Simulation summary

According to r2SCAN with half a core hole, an O atom (neighbours Zn at 1.90 Å (which has 3 O), Zn at 2.00 Å (4 O), Zn at 2.01 Å (4 O), In at 2.18 Å (6 O)) in amorphous InGaZnO4 (defect-free, quenched sample 8, 1 eV broadening, energy scale calibrated to ZnO's measured peak) (remark: such values missed their lab check; a learned potential made the glass) has a leading-edge position of the O K-edge XAS at σ_abs = 0.25 Mb of 531.90 eV, a centre of gravity of the oxygen K-edge X-ray absorption spectrum over 528–548 eV of 538.87 eV, a 1st peak energy in O K-XANES (of 3 peaks) of 533.5 eV, an O K-edge XAS peak position (peak 2 of 3) of 537.4 eV and an O K-edge XANES peak position (peak 3 of 3) of 543.5 eV.